At the HSE06 hybrid DFT level, monoclinic MgZnW<sub>2</sub>O<sub>8</sub> (space group P2) shows a theoretical E<sub>gap</sub> of 4.7 eV.
According to DFT (PBEsol), hexagonal Mg<sub>3</sub>In (space group P6<sub>3</sub>/mmc) has a volume of 22 Å3/atom.
According to r2SCAN meta-GGA, a neutral Co vacancy (V<sub>Co</sub>) in orthorhombic Ru<sub>2</sub>CoPtAl<sub>4</sub> (space group Cmmm) (32-atom cell) has a DOS near E<sub>F</sub> (about ±0.4 eV) of 0.409 states/eV per atom, a spin polarization P close to the Fermi level of -10.86 %, a total magnetization of the cell of 1.666 Bohr magnetons and a highest spin moment of any atom of 0.878 Bohr magnetons.
At the DFT (PBEsol) level, the (11-20) surface of hexagonal CoNi<sub>3</sub> (space group P-6m2) (4.9 Å film) shows an electron work function of 4.6 eV.
According to DFT (PBEsol), the (10-11) surface of rhombohedral Ag<sub>3</sub>Cu<sub>2</sub> (space group R-3m) (12.0 Å film) has a DOS near E<sub>F</sub> (about ±0.2 eV) of 0.300 states/eV per atom.
At the HSE12s level, Nb on the Zr site (Nb<sub>Zr</sub>) in trigonal Zr<sub>6</sub>C<sub>2</sub>N (space group P-31m) (1 in 18) (remark: doubtful: the cells may differ in a second way, such as a distortion that only some of them made, so their differences needn't come from the stated change) shows a DOS near E<sub>F</sub> (about ±0.4 eV) of 0.592 states/eV per atom.
According to r²SCAN+SOC, Si on the As site (Si<sub>As</sub>) in hexagonal Ta<sub>4</sub>InC<sub>2</sub>As (space group P-6m2) (1 in 4) has a DOS near E<sub>F</sub> (about ±0.4 eV) of 0.363 states/eV per atom.
According to SevenNet-0 (machine-learned potential), a neutral Si vacancy (V<sub>Si</sub>) (site 5 of 5) in orthorhombic SnSi<sub>5</sub>C<sub>4</sub>Ge<sub>2</sub> (space group Pmm2) (48-atom cell, from the pure elements) (remark: doubtful: it relaxed to a cell whose proportions differ from the given one's by over 8%) has a formation energy of -0.1 eV.